Calculated properties

| Crystal | System | Theory | Remark | Core-level Hf 4f binding-energy shift (relative to the perfect crystal) [eV] | Initial-state part of the Hf 4f shift (relative to the perfect crystal) [eV] | Final-state (screening) part of the Hf 4f shift (relative to the perfect crystal) [eV] |
|---|---|---|---|---|---|---|
| m-hafnium oxide | Mg_{Hf}-F_{O} pair, charge -1, on the O site with 3 Hf at 2.04 to 2.14 Å, atom: Hf with 6 O at 2.03 to 2.22 Å and 1 F at 2.13 Å, 2.1 Å from the defect | r2SCAN ΔSCF | such values missed their lab check, which had only other elements; the frozen core may make Hf's shifts 10 to 20% too large | 0.15 | 0.12 | 0.03 |